First-principles data

Ga4ScAlN6 (Cm)
functional: r2SCAN+D3(BJ)
average electronic part of the relative permittivity: 5.397
n_avg (long-wavelength limit, mean over directions): 2.323

ordered Ba0.5Sr0.5TiO3 (P4/mmm)
functional: PBE
average electronic part of the relative permittivity: 6.554
n_avg (long-wavelength limit, mean over directions): 2.560
observed: Ba0.5Sr0.5TiO3 (alloy, Pm-3m): electronic permittivity = 5.43 (298 K, square of refractive index, film deposited at 25% OMR, refractive index squared), refractive index = 2.37 (film, at 600 nm, 298 K)